r2SCAN predicts that SiGe [Pmma] (under biaxial strain of -1.5% in the (001) plane) has a volume of 20.9 A^3/atom.

r2SCAN predicts that CsCl-type AgMg has a bulk resistivity at room temperature of 3.7 μΩ·cm. When it is measured, the resistivity is 4.873 μΩ cm.

PET-OMat-S (machine-learned potential) gives Hf2ZrCN2 [P3m1] a compression modulus of 230 GPa.

PBE gives rock-salt strontium monoselenide (uniaxial [001] strain of +0.75%) a theoretical minimum direct band gap of 2.960 eV. As measured, unstrained SrSe (NaCl structure, Fm-3m) has a smallest direct gap of 4.47 eV (2 K, at X).

PBEsol predicts that fluorite-type cobalt disilicide (uniaxial [110] strain of +1%) has a lowest zone-center optical phonon frequency (negative if imaginary) of 331.1 1/cm, an electron-phonon interaction constant lambda of 0.382 and an electronic MFP λe (T = 300 K) of 10.64 nm.

PBEsol gives Nb2TaTi [P4mm] (constrained to the TiTaMo2 lattice) a bulk resistivity at room temperature of 33.3 μΩ·cm.

LAK gives InBNAs [R3m] (remark: doubtful) an average DOS within approximately ±0.2 eV of the Fermi level of 0.182 states/eV per atom.

PBEsol predicts that Ca3PCl3 [Pm-3m] (under biaxial strain of -3% in the (001) plane) has a lowest zone-center optical phonon frequency (negative if imaginary) of 52.72 1/cm, a direction-averaged lattice contribution to the thermal conductivity at room temperature of 3.301 W/mK, a lattice thermal conductivity perpendicular to the c axis at room temperature of 3.705 W/mK, a κL along the c axis at room temperature of 2.493 W/mK and a κl,avg (300 K, no isotope scattering) of 3.356 W/mK.

LDA gives hcp elemental cadmium (at 1 gigapascals) (remark: without LO-TO splitting) a top zone-centre optical mode of 130 1/cm.

PET-OMAD-S (machine-learned potential) predicts that KRbCl2 [P4/mmm] has a G_VRH of 8.91 GPa, an E_VRH of 22.67 GPa, a highest Γ-point phonon frequency of the simulation cell of 140.3 1/cm, a ΔH_mix relative to KCl (Fm-3m) and RbCl (Fm-3m) of 8.454 meV per atom, a Poisson's ratio (Hill) of 0.272 and a polycrystalline longitudinal elastic wave velocity vl of 3.396 km/s. Experiment gives K0.5Rb0.5Cl (alloy, rock salt, Fm-3m) a shear modulus of 8.34 GPa (300 K, Hill average from single-crystal constants, resonance), a Poisson's ratio of 0.288 (300 K, Hill average from single-crystal constants, resonance) and a longitudinal speed of sound of 3.393 km/s (300 K, Hill average from single-crystal constants, resonance).

PBEsol predicts that AlInN2 [R-3m] has a unit-cell edge length a of 3.076 Å, a unit-cell parameter c of 15.27 Å, a mass density of 6.762 g cm⁻³ and an average nearest-neighbor distance ⟨dNN⟩ of 2.139 Å.

LDA predicts that hexagonal zinc monosulfide (under biaxial strain of +2% in the (0001) plane) has a theoretical energy gap of 2.09 eV. Experiment gives unstrained ZnS (2H, P63mc) a band gap of 3.91 eV (2 K, gap at Gamma).